{"formula": "C10H12As2O4", "sg": "#2", "xc": "HSE06+D3", "remark": "doubtful", "mh* (harmonic average over directions) [mₑ]": 5.128}
{"formula": "ZnTa2O6", "sg": "C2", "xc": "r2SCAN meta-GGA", "remark": "doubtful", "mh* (harmonic average over directions) [mₑ]": 1.984}
{"formula": "Mg4 S7 Sn3", "sg": "#44", "xc": "r2SCAN meta-GGA", "mh* (harmonic average over directions) [mₑ]": 0.312}
{"formula": "Ba2SrS3", "sg": "P-3m1", "xc": "PBEsol+D3(BJ)", "mh* (harmonic average over directions) [mₑ]": 0.505, "G_Hill [GPa]": 31.03, "Young's modulus (Voigt–Reuss–Hill average) [GPa]": 78.39, "elastic tensor component C11 [GPa]": 93.27, "elastic tensor component C12 [GPa]": 29.07}
{"formula": "Cl1 O4 Sb2 Y1", "sg": "#123", "xc": "DFT (PBEsol)", "mh* (harmonic average over directions) [mₑ]": 0.732, "G_Hill [GPa]": 46.43, "Young's modulus (Voigt–Reuss–Hill average) [GPa]": 118.1, "elastic tensor component C11 [GPa]": 194.1, "elastic tensor component C12 [GPa]": 106.5}
{"formula": "Al1 H1 O5 S1", "sg": "#15", "xc": "PBEsol+D3(BJ)", "mh* (harmonic average over directions) [mₑ]": 2.232}
{"formula": "γ-tellurium dioxide", "case": "+4.5% shear, axes [010] and [100]", "xc": "DFT (PBEsol)", "remark": "doubtful: two programs disagree under PBEsol", "mh* (harmonic average over directions) [mₑ]": 2.856}
{"formula": "C1 Ga1 O1 Y1", "sg": "#166", "xc": "DFT (PBEsol)", "mh* (harmonic average over directions) [mₑ]": 0.291, "G_Hill [GPa]": 98.48, "Young's modulus (Voigt–Reuss–Hill average) [GPa]": 244.2, "elastic tensor component C11 [GPa]": 310.5, "elastic tensor component C12 [GPa]": 76.87}
{"formula": "ordered Cu2MgSi0.5Ge0.5S4", "sg": "#38", "xc": "DFT (PBEsol)", "mh* (harmonic average over directions) [mₑ]": 0.514}
{"formula": "SrGeTe2", "sg": "P4/mmm", "xc": "WC", "remark": "doubtful", "mh* (harmonic average over directions) [mₑ]": 0.148}
{"formula": "Ag1 Cl2 F4 Fr1 Sn1", "sg": "#5", "xc": "DFT (PBEsol)", "remark": "doubtful", "mh* (harmonic average over directions) [mₑ]": 5.834}
{"formula": "Ba1 O9 Sr2 Ti3", "sg": "#164", "xc": "PBEsol+U", "remark": "doubtful", "mh* (harmonic average over directions) [mₑ]": 1.098}